CdZn3Te3Se (space group Pmm2); rSCAN (remark: doubtful: it includes the strain energy of another functional's geometry); energy of mixing from CdZn3Se4 and CdZn3Te4 in the Pmm2 structure: 20.40 meV/atom